Computed values

With DFT (r2SCAN), we obtain for AlSb (F-43m) with C replacing 3.12% of the Al atoms (5.4×10²⁰ cm⁻³) (ordered neutral dopants, r2SCAN+rVV10 lattice parameters of the pristine host, spin-orbit coupling neglected) (remark: not checked against measurements) an energy of the L-point electron valley measured from the conduction-band edge, without doping of 0.229 eV, a doping-induced shift of the L valley relative to the conduction band edge of 0.016 eV, an energy separation of the Γ valley from the lowest conduction band minimum in the undoped crystal of 0.626 eV and a change with doping in the energy of the zone-centre valley relative to the conduction band edge of -0.033 eV.

Calculations on GaP (F-43m) with Te on 1.56% of the P sites (3.9×10²⁰ cm⁻³) (periodic array of neutral dopants, at the undoped r2SCAN lattice, no spin-orbit coupling) with TASK on r2SCAN geometries (remark: not checked against measurements) yield an energy of the L-point electron valley measured from the conduction-band edge, without doping of 0.232 eV, a doping-induced shift of the L valley relative to the conduction band edge of 0.021 eV and an energy separation of the Γ valley from the lowest conduction band minimum in the undoped crystal of 0.797 eV.

Calculations on GaSb (F-43m) with B replacing 3.12% of the Ga atoms (5.5×10²⁰ cm⁻³) (ordered neutral dopants, r2SCAN+rVV10 lattice parameters of the pristine host, spin-orbit coupling neglected) with LAK on r2SCAN geometries (remark: not checked against measurements) yield an energy of the L-point electron valley measured from the conduction-band edge, without doping of 0.126 eV, a doping-induced shift of the L valley relative to the conduction band edge of 0.032 eV, a Δ-valley energy at 0.81 Γ–X relative to the CBM (undoped) of 0.455 eV and a change in E_valley − Ec on doping for the conduction valley at k = 0.81 ΓX of 0.063 eV.

With DFT (r2SCAN), we obtain for SiGe (F-43m) with Cd on 1.56% of the Si sites (3.7×10²⁰ cm⁻³) (ordered alloy, periodic array of neutral dopants, at the undoped r2SCAN lattice, no spin-orbit coupling) (remark: not checked against measurements; its carriers are neither clearly free nor bound) an energy of the L-point electron valley measured from the conduction-band edge, without doping of 0.421 eV and a doping-induced shift of the L valley relative to the conduction band edge of -0.007 eV.

With LAK on r2SCAN geometries, we obtain for GaP (F-43m) with In on 3.12% of the Ga sites (7.7×10²⁰ cm⁻³) (periodic array of neutral dopants, at the undoped r2SCAN lattice, no spin-orbit coupling) (remark: not checked against measurements) an energy of the L-point electron valley measured from the conduction-band edge, without doping of 0.230 eV, a doping-induced shift of the L valley relative to the conduction band edge of -0.008 eV and an energy separation of the Γ valley from the lowest conduction band minimum in the undoped crystal of 0.665 eV.

Calculations on GaAs (F-43m) with Ti on 3.12% of the Ga sites (6.9×10²⁰ cm⁻³) (periodic array of neutral dopants, at the undoped r2SCAN lattice, site symmetry -42m, no spin-orbit coupling) with TASK on r2SCAN geometries (remark: not checked against measurements; another form is close in energy, and other methods may prefer it) yield an energy of the L-point electron valley measured from the conduction-band edge, without doping of 0.337 eV and a doping-induced shift of the L valley relative to the conduction band edge of -0.032 eV.

Calculations on ZnTe:Ga (F-43m, [Ga] = 1.1×10²¹ cm⁻³, 6.25% of the Zn sublattice) (ordered neutral dopants, r2SCAN+rVV10 lattice parameters of the pristine host, spin-orbit coupling neglected) with HSE06 on r2SCAN geometries (remark: not checked against measurements; its carriers are neither clearly free nor bound) yield an energy of the L-point electron valley measured from the conduction-band edge, without doping of 0.398 eV.

Calculations on SiGe (F-43m) with O replacing 3.12% of the Ge atoms (7.3×10²⁰ cm⁻³) (ordered alloy, periodic array of neutral dopants, at the undoped r2SCAN lattice, site symmetry mm2, no spin-orbit coupling) with TASK on r2SCAN geometries (remark: not checked against measurements) yield an energy of the L-point electron valley measured from the conduction-band edge, without doping of 0.541 eV and a doping-induced shift of the L valley relative to the conduction band edge of 0.083 eV.